Computed values

| compound | system | method | remark | result |
|---|---|---|---|---|
| oxygen interstitial impurity at the Σ75 asymmetric boundary in bcc molybdenum ((3 -4 0)/(2 -11 10), 52.2° misorientation) | site at rank 2 of 142 in descending stability according to a machine-learned interatomic potential, solute atoms per area 0.67 nm⁻² | r²SCAN + Landauer transport | this method missed its lab check on pure metals' clean boundaries | RA_doped − RA_clean 0.015 fΩ m²; resistance-area product 0.959 fΩ m²; average electron reflection coefficient, incident from the (3 -4 0) grain 53.4 %; average electron reflection coefficient, incident from the (2 -11 10) grain 52.7 %; area-normalised Landauer conductance, G/A 0.5530 ×10¹⁵ S/m² |
| O interstitial at the asymmetric 77° (9 -5 -4 -3)/(-3 8 -5 -7) grain boundary in hcp Ru | site at rank 2 of 116 in descending stability according to a machine-learned interatomic potential, solute atoms per area 1.09 nm⁻² | PBEsol + Landauer transport | the same calculation in r2SCAN missed its lab check on pure metals' clean boundaries | RA_doped − RA_clean 0.049 fΩ m²; resistance-area product 0.755 fΩ m²; average electron reflection coefficient, incident from the (9 -5 -4 -3) grain 52.7 %; average electron reflection coefficient, incident from the (-3 8 -5 -7) grain 56.2 %; area-normalised Landauer conductance, G/A 0.7215 ×10¹⁵ S/m² |
| Cl at the Σ3 (111)[1-10] symmetric tilt grain boundary (coherent twin) in fcc Cu | substituting for Cu, 3.01 solute atoms per nm² | r²SCAN + Landauer transport | this method missed its lab check on pure metals' clean boundaries; the solute hardly binds there; the solute's site lies off the boundary plane; may not be converged | RA_doped − RA_clean 0.477 fΩ m²; resistance-area product 0.502 fΩ m²; mean electron reflection probability 35.9 %; area-normalised Landauer conductance, G/A 0.7148 ×10¹⁵ S/m² |